First-principles data

hcp Co (space group P6₃/mmc), (0001) slab, 12.1 Å thick by PBE → net magnetic moment 1.68 μB/atom
NiAs-type CrTe, (112̄0) slab, 8.1 Å thick by PBEsol → net magnetic moment 1.89 μB/atom
CaCo₂As₂ (space group I4/mmm), (100) slab, 6.0 Å thick by WC → net magnetic moment 0.00 μB/atom
L12 Fe3Ga (space group Pm-3m), (111) surface, 4.2 Å film by PBE → net magnetic moment 1.90 μB/atom
MnP₂SnS₆ (space group C2) by LDA → net magnetic moment 0.50 μB/atom
Cs₂MnHF₅ (space group I4mm) by PBE → net magnetic moment 0.33 μB/atom
MnS₂ (space group Pa3̄), (001) slab, 5.4 Å thick by PBE → net magnetic moment 1.00 μB/atom
CdCl2-type CoCl₂ (space group R3̄m), sheet, 1L by PBE → net magnetic moment 1.00 μB/atom
Mn₂PAsS₆ (space group Cm), sheet, 1L by PBE+D2 → net magnetic moment 0.40 μB/atom
MnCoNi₆ (space group P4/mmm) by PBE+rVV10L → net magnetic moment 1.10 μB/atom
CrAsS₄, sheet by HSE06 (remark: not the ground state) → net magnetic moment 0.50 μB/atom
TiVO₄ (space group P4̄2₁m), (100) slab, 6.8 Å thick by PW91 → net magnetic moment 0.16 μB/atom
FeCoPt (space group Imm2), (100) slab, 6.6 Å thick by PBEsol → net magnetic moment 1.68 μB/atom
HfVO₄, (110) film, ~7 Å thick ({100} of the parent tetragonal lattice), outermost O replaced by Se by r²SCAN (remark: doubtful) → net magnetic moment 0.27 μB/atom
MnFe₂Co₂Ni₇ (space group P2/m) by PBEsol → net magnetic moment 1.29 μB/atom
CoCuAl (space group F-43m) by PBEsol → net magnetic moment 0.00 μB/atom